Relaxed structures from a DFT study of Rh on Ga's site in GaAs (F-43m)

They can include metastable forms and reference structures, such as a clean host or a free molecule. Learned potentials proposed many of the starting structures, and made any amorphous part.

A periodic cell (As108Ga107Rh, charge +1, net moment 1 μB), relaxed in HSE06:
216
Lattice="0 0 -17.0037 17.0042 0 0 0 -17.0043 0" pbc="T T T"
Ga 2.836 -8.505 -17.001
Ga 0.006 -5.677 -16.997
Ga 5.668 -5.668 -16.996
Ga 2.848 -2.849 -16.966
Ga 8.504 -2.836 -17.001
Ga 5.677 -0.007 -16.997
As 1.385 -15.692 -15.618
As 7.088 -15.589 -15.586
As 12.755 -15.583 -15.598
As 4.227 -12.779 -15.587
As 9.92 -12.754 -15.589
As 15.583 -12.754 -15.598
As 1.416 -9.92 -15.588
As 7.08 -9.929 -15.589
As 12.754 -9.92 -15.589
As 4.256 -7.092 -15.585
As 9.929 -7.08 -15.589
As 15.589 -7.089 -15.586
As 1.429 -4.272 -15.575
As 7.092 -4.256 -15.585
As 12.779 -4.227 -15.587
As 4.271 -1.429 -15.575
As 9.92 -1.416 -15.588
As 15.694 -1.387 -15.617
Ga 14.194 -16.974 -14.192
Ga 5.667 -14.178 -14.172
Ga 11.336 -14.167 -14.169
Ga 16.973 -14.193 -14.192
Ga 2.83 -11.34 -14.174
Ga 8.503 -11.34 -14.171
Ga 14.167 -11.336 -14.169
Ga 0.002 -8.505 -14.168
Ga 5.672 -8.509 -14.168
Ga 11.339 -8.503 -14.171
Ga 2.848 -5.686 -14.156
Ga 8.509 -5.672 -14.168
Ga 14.178 -5.668 -14.172
Ga 0.038 -2.852 -14.152
Ga 5.685 -2.848 -14.156
Ga 11.341 -2.83 -14.175
Ga 2.85 -0.038 -14.154
Ga 8.505 -0.003 -14.168
As 4.25 -15.59 -12.754
As 9.922 -15.588 -12.756
As 1.417 -12.779 -12.777
As 7.082 -12.756 -12.757
As 12.753 -12.754 -12.754
As 4.249 -9.927 -12.755
As 9.919 -9.919 -12.756
As 15.588 -9.922 -12.756
As 7.088 -7.088 -12.753
As 12.756 -7.082 -12.756
As 15.589 -4.251 -12.753
As 9.927 -4.249 -12.755
As 12.779 -1.417 -12.777
As 15.59 -15.591 -12.742
As 1.419 -7.092 -12.748
As 4.258 -4.258 -12.746
As 1.429 -1.43 -12.732
As 7.092 -1.419 -12.749
Ga 11.35 -16.999 -11.348
Ga 2.832 -14.178 -11.336
Ga 8.501 -14.172 -11.338
Ga 14.164 -14.164 -11.33
Ga 5.668 -11.34 -11.336
Ga 11.334 -11.335 -11.337
Ga 16.998 -11.35 -11.348
Ga 2.836 -8.509 -11.333
Ga 8.504 -8.504 -11.335
Ga 14.172 -8.501 -11.338
Ga 0.008 -5.67 -11.335
Ga 5.674 -5.675 -11.33
Ga 11.339 -5.668 -11.336
Ga 2.848 -2.849 -11.318
Ga 8.509 -2.836 -11.333
Ga 14.178 -2.832 -11.336
Ga 0.007 -0.007 -11.327
Ga 5.669 -0.009 -11.335
As 1.418 -15.589 -9.915
As 7.082 -15.589 -9.922
As 12.754 -15.588 -9.919
As 4.248 -12.756 -9.922
As 9.916 -12.753 -9.923
As 15.588 -12.755 -9.919
As 1.416 -9.929 -9.925
As 7.084 -9.92 -9.921
As 12.752 -9.916 -9.923
As 4.251 -7.088 -9.916
As 9.92 -7.084 -9.921
As 15.589 -7.082 -9.922
As 1.419 -4.256 -9.912
As 7.088 -4.251 -9.916
As 12.756 -4.248 -9.922
As 4.256 -1.419 -9.912
As 9.929 -1.415 -9.925
As 15.589 -1.418 -9.915
Ga 8.5 -17.003 -8.504
Ga 0 -14.171 -8.501
Ga 5.667 -14.172 -8.504
Ga 11.332 -14.169 -8.506
Ga 2.833 -11.339 -8.502
Ga 8.501 -11.336 -8.504
Ga 14.168 -11.332 -8.506
Ga 5.669 -8.504 -8.5
Ga 11.335 -8.501 -8.503
Ga 17.002 -8.5 -8.504
Ga 2.836 -5.672 -8.495
Ga 8.504 -5.669 -8.5
Ga 14.172 -5.667 -8.503
Ga 0.002 -2.836 -8.5
Ga 5.672 -2.836 -8.495
Ga 11.339 -2.833 -8.502
Ga 2.836 -0.003 -8.5
Ga 14.171 0 -8.501
As 4.248 -15.588 -7.083
As 9.915 -15.586 -7.089
As 15.585 -15.585 -7.086
As 1.415 -12.754 -7.084
As 7.081 -12.753 -7.088
As 12.749 -12.749 -7.092
As 4.248 -9.919 -7.085
As 9.916 -9.917 -7.088
As 15.586 -9.915 -7.089
As 1.415 -7.08 -7.075
As 7.084 -7.084 -7.084
As 12.752 -7.081 -7.088
As 4.249 -4.249 -7.077
As 9.919 -4.248 -7.085
As 15.588 -4.249 -7.083
As 1.416 -1.416 -7.084
As 7.079 -1.415 -7.075
As 12.753 -1.415 -7.084
Ga 5.656 -16.998 -5.654
Ga 2.836 -14.167 -5.669
Ga 8.499 -14.169 -5.672
Ga 14.165 -14.165 -5.677
Ga 0 -11.33 -5.674
Ga 5.667 -11.334 -5.67
Ga 11.333 -11.333 -5.671
Ga 2.833 -8.502 -5.665
Ga 8.501 -8.501 -5.669
Ga 14.168 -8.499 -5.672
Ga 5.668 -5.668 -5.665
Ga 11.334 -5.667 -5.67
Ga 16.998 -5.656 -5.654
Ga 2.829 -2.83 -5.664
Ga 8.502 -2.833 -5.665
Ga 14.167 -2.836 -5.669
Ga -0.001 0.001 -5.673
Ga 11.331 0 -5.673
As 1.406 -15.582 -4.251
As 12.742 -15.575 -4.262
As 4.25 -12.753 -4.251
As 9.912 -12.749 -4.255
As 15.574 -12.741 -4.263
As 1.415 -9.92 -4.251
As 7.081 -9.916 -4.252
As 12.749 -9.912 -4.256
As 9.916 -7.081 -4.252
As 12.753 -4.25 -4.251
As 9.92 -1.415 -4.25
As 15.582 -1.406 -4.251
As 7.085 -15.588 -4.25
As 4.248 -7.082 -4.248
As 15.588 -7.086 -4.25
As 1.417 -4.227 -4.225
As 7.082 -4.247 -4.248
As 4.226 -1.417 -4.225
Ga 14.153 -16.998 -2.852
Ga 16.998 -14.151 -2.854
Ga 2.811 -16.973 -2.811
Ga 5.674 -14.164 -2.84
Ga 11.327 -14.165 -2.839
Ga 2.835 -11.335 -2.837
Ga 8.499 -11.332 -2.836
Ga 14.165 -11.327 -2.839
Ga 0 -8.504 -2.833
Ga 5.667 -8.501 -2.832
Ga 11.332 -8.499 -2.836
Ga 2.831 -5.668 -2.826
Ga 8.501 -5.667 -2.832
Ga 14.164 -5.674 -2.84
Ga 5.667 -2.832 -2.826
Ga 11.336 -2.835 -2.837
Ga 16.972 -2.812 -2.811
Ga 8.503 0 -2.833
As 4.262 -15.591 -1.414
As 9.919 -15.586 -1.419
As 15.59 -15.587 -1.419
As 1.406 -12.754 -1.422
As 7.085 -12.755 -1.416
As 12.743 -12.743 -1.43
As 4.248 -9.922 -1.416
As 9.915 -9.916 -1.419
As 15.585 -9.919 -1.419
As 1.418 -7.089 -1.415
As 7.082 -7.082 -1.415
As 12.754 -7.086 -1.416
As 15.59 -4.263 -1.414
As 4.248 -4.249 -1.414
As 9.922 -4.248 -1.416
As 7.088 -1.418 -1.415
As 12.755 -1.406 -1.422
As 1.382 -1.384 -1.312
Rh 16.976 -16.977 -0.025
Ga 2.811 -14.194 -0.031
Ga 8.503 -14.171 0
Ga 14.154 -14.154 -0.007
Ga 5.656 -11.35 -0.006
Ga -0.001 -11.332 -0.002
Ga 11.331 -11.331 -0.001
Ga 8.5 -8.5 -0.002
Ga 14.171 -8.504 0
Ga 11.35 -5.656 -0.006
Ga 14.194 -2.812 -0.031
Ga 11.332 0.001 -0.002

A periodic cell (As108Ga107Rh, net moment 2 μB), relaxed in HSE06:
216
Lattice="0 0 -17.0037 17.0042 0 0 0 -17.0043 0" pbc="T T T"
Rh 16.986 -16.987 -16.964
Ga 0 -5.673 -17.001
Ga 5.665 -5.665 -16.998
Ga 2.835 -2.835 -16.972
Ga 5.673 0 -17.001
As 1.462 -15.62 -15.66
As 15.617 -1.461 -15.657
As 7.089 -15.586 -15.586
As 12.759 -15.589 -15.6
As 9.923 -12.755 -15.589
As 15.589 -12.76 -15.601
As 4.27 -12.735 -15.58
As 1.418 -9.919 -15.587
As 7.091 -9.917 -15.585
As 12.756 -9.923 -15.589
As 4.253 -7.089 -15.585
As 9.917 -7.091 -15.585
As 15.586 -7.089 -15.586
As 1.42 -4.267 -15.577
As 7.089 -4.254 -15.585
As 12.735 -4.27 -15.58
As 4.268 -1.421 -15.577
As 9.919 -1.418 -15.587
Ga 2.846 -17.001 -14.179
Ga 0.011 -14.203 -14.221
Ga 5.674 -14.17 -14.168
Ga 11.343 -14.176 -14.175
Ga 2.837 -11.333 -14.17
Ga 8.507 -11.339 -14.17
Ga 14.176 -11.343 -14.175
Ga 0.002 -8.504 -14.169
Ga 5.671 -8.504 -14.167
Ga 11.339 -8.507 -14.17
Ga 2.839 -5.678 -14.162
Ga 8.504 -5.671 -14.167
Ga 14.169 -5.674 -14.167
Ga 5.679 -2.84 -14.162
Ga 11.333 -2.838 -14.169
Ga 16.999 -2.846 -14.179
Ga 8.504 -0.002 -14.169
Ga 14.2 -0.012 -14.219
As 4.258 -15.586 -12.751
As 9.924 -15.589 -12.755
As 15.599 -15.6 -12.781
As 1.419 -12.774 -12.777
As 7.09 -12.753 -12.751
As 12.758 -12.758 -12.759
As 9.921 -9.921 -12.752
As 15.589 -9.924 -12.755
As 12.753 -7.09 -12.751
As 4.253 -4.253 -12.751
As 15.586 -4.259 -12.75
As 1.418 -1.418 -12.772
As 12.772 -1.42 -12.776
As 4.252 -9.918 -12.749
As 1.417 -7.09 -12.748
As 7.085 -7.085 -12.749
As 9.918 -4.252 -12.748
As 7.09 -1.418 -12.748
Ga 14.181 -14.181 -11.355
Ga 2.835 -14.174 -11.34
Ga 8.506 -14.173 -11.335
Ga 0.002 -11.351 -11.349
Ga 5.67 -11.338 -11.334
Ga 11.34 -11.34 -11.339
Ga 2.835 -8.504 -11.33
Ga 8.503 -8.504 -11.335
Ga 14.173 -8.506 -11.335
Ga 0.001 -5.671 -11.333
Ga 5.668 -5.668 -11.331
Ga 11.338 -5.67 -11.334
Ga 2.83 -2.831 -11.344
Ga 8.504 -2.835 -11.329
Ga 14.174 -2.835 -11.34
Ga 0.006 -0.006 -11.349
Ga 5.67 -0.002 -11.333
Ga 11.35 -0.002 -11.348
As 1.416 -15.59 -9.925
As 7.086 -15.588 -9.918
As 12.762 -15.59 -9.928
As 4.249 -12.754 -9.92
As 9.922 -12.754 -9.92
As 15.59 -12.762 -9.928
As 1.416 -9.926 -9.922
As 7.085 -9.918 -9.918
As 12.754 -9.922 -9.92
As 4.248 -7.082 -9.913
As 9.918 -7.085 -9.918
As 15.588 -7.086 -9.918
As 1.417 -4.247 -9.921
As 7.082 -4.249 -9.913
As 12.754 -4.249 -9.92
As 4.247 -1.417 -9.921
As 9.926 -1.416 -9.921
As 15.59 -1.416 -9.925
Ga 0.001 -14.175 -8.503
Ga 5.666 -14.172 -8.501
Ga 11.342 -14.173 -8.509
Ga 2.833 -11.339 -8.5
Ga 8.503 -11.337 -8.503
Ga 14.173 -11.342 -8.509
Ga -0.001 -8.501 -8.501
Ga 5.667 -8.501 -8.5
Ga 11.336 -8.503 -8.503
Ga 2.831 -5.661 -8.498
Ga 8.501 -5.667 -8.5
Ga 14.172 -5.666 -8.501
Ga 0 -2.831 -8.502
Ga 5.661 -2.831 -8.497
Ga 11.339 -2.833 -8.5
Ga 2.831 0 -8.502
Ga 8.501 0.001 -8.501
Ga 14.175 -0.001 -8.503
As 4.245 -15.587 -7.083
As 9.922 -15.587 -7.091
As 15.588 -15.588 -7.083
As 1.415 -12.756 -7.084
As 7.083 -12.752 -7.088
As 12.755 -12.755 -7.09
As 4.248 -9.916 -7.085
As 9.918 -9.918 -7.086
As 15.587 -9.921 -7.091
As 1.413 -7.074 -7.077
As 7.082 -7.082 -7.083
As 12.752 -7.083 -7.087
As 4.242 -4.243 -7.074
As 9.916 -4.248 -7.085
As 15.587 -4.245 -7.083
As 1.413 -1.413 -7.081
As 7.074 -1.413 -7.078
As 12.756 -1.415 -7.084
Ga 5.652 -17 -5.653
Ga 2.831 -14.172 -5.661
Ga 8.504 -14.17 -5.675
Ga 14.17 -14.169 -5.667
Ga -0.001 -11.336 -5.671
Ga 5.667 -11.334 -5.669
Ga 11.337 -11.337 -5.673
Ga 2.832 -8.497 -5.667
Ga 8.501 -8.5 -5.668
Ga 14.17 -8.503 -5.675
Ga 5.664 -5.664 -5.666
Ga 11.334 -5.666 -5.669
Ga 17 -5.651 -5.652
Ga 2.824 -2.824 -5.654
Ga 8.497 -2.831 -5.667
Ga 14.172 -2.83 -5.661
Ga -0.001 0.002 -5.658
Ga 11.336 0.001 -5.671
As 7.088 -15.586 -4.255
As 12.747 -15.584 -4.255
As 4.251 -12.751 -4.252
As 9.916 -12.751 -4.257
As 15.584 -12.747 -4.255
As 1.416 -9.917 -4.255
As 7.082 -9.915 -4.252
As 12.751 -9.916 -4.256
As 9.915 -7.082 -4.252
As 15.586 -7.088 -4.254
As 12.752 -4.251 -4.252
As 9.918 -1.416 -4.255
As 1.407 -15.579 -4.238
As 4.245 -7.077 -4.249
As 1.406 -4.221 -4.218
As 7.077 -4.245 -4.249
As 4.222 -1.406 -4.219
As 15.58 -1.406 -4.238
Ga 2.802 -16.977 -2.785
Ga 14.166 -16.986 -2.822
Ga 5.677 -14.165 -2.841
Ga 11.333 -14.168 -2.839
Ga 16.986 -14.166 -2.822
Ga 2.833 -11.333 -2.837
Ga 8.503 -11.333 -2.838
Ga 14.168 -11.333 -2.839
Ga 0 -8.504 -2.835
Ga 5.665 -8.497 -2.834
Ga 11.333 -8.502 -2.838
Ga 2.828 -5.661 -2.827
Ga 8.497 -5.665 -2.834
Ga 14.166 -5.676 -2.84
Ga 5.662 -2.828 -2.827
Ga 11.334 -2.833 -2.836
Ga 16.978 -2.799 -2.783
Ga 8.504 0 -2.835
As 4.267 -15.574 -1.413
As 9.92 -15.587 -1.42
As 15.61 -15.609 -1.398
As 1.42 -12.751 -1.421
As 7.09 -12.75 -1.419
As 12.748 -12.748 -1.426
As 4.252 -9.917 -1.419
As 9.917 -9.917 -1.419
As 15.587 -9.92 -1.42
As 1.416 -7.087 -1.417
As 7.08 -7.08 -1.416
As 12.75 -7.089 -1.419
As 9.917 -4.252 -1.419
As 15.574 -4.265 -1.412
As 4.244 -4.244 -1.411
As 7.087 -1.416 -1.417
As 12.751 -1.419 -1.421
As 1.374 -1.369 -1.305
Ga 8.505 -14.171 -0.002
Ga 14.171 -14.171 -0.019
Ga 2.863 -14.141 -0.006
Ga 0.004 -11.337 -0.004
Ga 5.679 -11.327 -0.004
Ga 11.335 -11.335 -0.003
Ga 2.835 -8.503 0.001
Ga 8.5 -8.5 -0.003
Ga 14.171 -8.505 -0.001
Ga 11.327 -5.679 -0.004
Ga 14.14 -2.863 -0.004
Ga 8.503 -2.835 0.001
Ga 11.336 -0.004 -0.004
